Computed values

hydroxyl-covered monoclinic HfO2(-111) with OH densities of 2.3 nm⁻² (terminal) and 2.3 nm⁻² (bridging), Cl atom (in Cl4W; bonded to W, and to Hf of the surface; Cl-W 2.44 Å, Cl-surface Hf 2.73 Å; one of 2 alike) of the adsorbed product of the step O-H* + WCl5 → O-WCl4* + HCl, 0.76 nm⁻² coverage by r2SCAN+rVV10 (remark: the product may have lower forms) -> height h above the top non-H atom of the adsorbate-free slab 0.5 Å